Q: What does B3LYP-D4/C-PCM give for the third transition state in the aqueous cleavage of the Ge-N bond of GeF3-NHGe(OH)3 (a cluster model of the oxidised surface of a nitride of Ge) by water (3 further explicit waters, in pure water, associative path; at this point: H transfer)?
A: The internuclear distance of the scissile Ge–N bond to the leaving group is 1.893 Å and the magnitude of the imaginary vibrational frequency is 900 cm^-1.

Task: estimate the ωB97X-D3(BJ) result for the protonolysis reaction GeH2(NH2)2(g) + NH3(g) → GeH(NH2)3(g) + H2(g).
Answer: Ge-N distance (new bond, first product) 1.83 Å, Mayer's bond order for the new germanium-nitrogen bond in the first-listed product 1.08, Hirshfeld partial charge on the Ge atom of the first product 0.47 e, length of the hydrogen–hydrogen bond formed in the second reaction product 0.76 Å and Mayer bond order of the newly formed hydrogen–hydrogen bond in the second product 1.00